{"compound": "clean Cu(100)", "system": "ordered monolayer of the thiol C11H24S (R-SH → RS* + ½ H2, R = undecyl), 3.94 molecules per nm², 1 per cell", "method": "rev-vdW-DF2", "remark": "without the metal adatoms that real thiolates bind", "number of gauche bonds in the tails [per cell]": 0, "mean number of bonds to the surface [per molecule]": 4, "mean bond length from the molecule's S to the surface's Cu [Å]": 2.39}
{"compound": "clean monoclinic HfO₂(1̄11)", "system": "ordered monolayer of the alcohol C12H26O (R-OH → RO* + H*, R = dodecyl, H* on a surface anion), 4.58 molecules per nm², 2 per cell", "method": "rev-vdW-DF2", "remark": "protons moved, so the layer isn't quite the equation's product", "number of gauche bonds in the tails [per cell]": 0, "mean number of bonds to the surface [per molecule]": 1, "mean bond length from the molecule's O to the surface's Hf [Å]": 2.17}